Calculated properties

| Compound | Space group | Case | Theory | Remark | Surface energy [J/m2] |
|---|---|---|---|---|---|
| WRh2Cu(100) surface | #139 | thickness t = 3.9 Å | r²SCAN+SOC | - | 2.60 |
| Ca4ZnO5 | I4 | (100) surface, 11.0 Å film | r²SCAN+rVV10 | - | 1.20 |
| GaB2P3(100) surface | #44 | thickness t = 6.7 Å | r2SCAN | - | 1.21 |
| Mg2Y3Au3Zn(010) surface | #38 | thickness t = 13.0 Å | PET-OMat-S (machine-learned potential) | - | 1.09 |
| La3ScO6(010) surface | #38 | thickness t = 18.7 Å | PBEsol | - | 1.46 |
| Mg3Pb4Se7(100) surface | #12 | thickness t = 8.3 Å | HSE06 | - | 0.30 |
| Rh3NiGa2(11-20) surface | #164 | thickness t = 4.2 Å | r²SCAN+rVV10 | doubtful: it includes the strain energy of another functional's geometry | 2.19 |
| SrCa2Ga2(100) surface | #139 | thickness t = 12.1 Å | PBEsol | - | 0.59 |
| LaPd2GeSb(110) surface | #129 | thickness t = 4.5 Å | r2SCAN | - | 1.01 |
| ZrSnS4(100) surface | #4 | thickness t = 12.5 Å | PET-OMAD-S (machine-learned potential) | - | 0.48 |
| LaNiGa(11-20) surface | #194 | thickness t = 4.3 Å | HSE06 | doubtful: it includes the strain energy of another functional's geometry | 1.10 |
| V4CrIr5 | P4/mmm | (101) surface, 10.7 Å film | PET-OMat-S (machine-learned potential) | - | 2.64 |
| Hf2ZrIn3 | Cmmm | (010) surface, 19.7 Å film | MACE-MPA-0 (machine-learned potential) | - | 1.30 |
| TaVMoC2(11-20) surface | #160 | thickness t = 6.0 Å | HISS+SOC | doubtful: it includes the strain energy of another functional's geometry | 3.34 |
| AuAsTe | C2/m | (100) surface, 5.9 Å film | LDA | doubtful: it includes the strain energy of another functional's geometry | 0.50 |
| CsNa2F3(010) surface | #71 | thickness t = 4.6 Å | LDA | doubtful: it includes the strain energy of another functional's geometry | 0.44 |
| NiF3(11-20) surface | #148 | thickness t = 7.2 Å | HISS | doubtful: it includes the strain energy of another functional's geometry | 0.14 |
| Fe2Zr3Si4(010) surface | #12 | thickness t = 7.8 Å | HSE06 | doubtful: it includes the strain energy of another functional's geometry | 1.32 |
| BaFeCoP2(100) surface | #119 | thickness t = 7.4 Å | PET-OMat-S (machine-learned potential) | - | 1.18 |
| ScBiO3(100) surface | #62 | thickness t = 8.8 Å | SevenNet-l3i5 (machine-learned potential) | - | 0.78 |
| SrRh2Ga2 | Fddd | (010) surface, 7.8 Å film | r2SCAN | - | 1.43 |
| CdSnZn2Te4(100) surface | #82 | thickness t = 13.0 Å | HSE06 | doubtful: the cells may differ in a second way, such as a distortion that only some of them made, so their differences needn't come from the stated change | 0.34 |
| In5PAs2Sb2(100) surface | #44 | thickness t = 8.8 Å | PET-OMat-S (machine-learned potential) | - | 0.40 |
| TiPt(100) surface | #62 | thickness t = 10.1 Å | r2SCAN | doubtful: it includes the strain energy of another functional's geometry | 2.12 |
| Sc3InN4(100) surface | #139 | thickness t = 4.5 Å | PBEsol | - | 1.14 |
| Sc5TiIn6(001) surface | #71 | thickness t = 6.6 Å | HISS | doubtful: it includes the strain energy of another functional's geometry | 1.13 |
| RhCu5(10-10) surface | #155 | thickness t = 3.8 Å | r2SCAN | - | 1.96 |
| BaSr4Ca8(110) surface | #12 | thickness t = 5.2 Å | HSE06 | doubtful: it includes the strain energy of another functional's geometry | 0.42 |
| SrW2O6(010) surface | #12 | thickness t = 8.8 Å | r²SCAN+rVV10 | - | 1.19 |
| ZrBi | P213 | (001) surface, 5.8 Å film | r2SCAN | - | 0.39 |
| Ba3GeO(001) surface | #62 | thickness t = 7.4 Å | MACE-MPA-0 (machine-learned potential) | - | 0.30 |
| Ca5ZnO6(010) surface | #12 | thickness t = 14.9 Å | r²SCAN+D3(BJ) | - | 1.80 |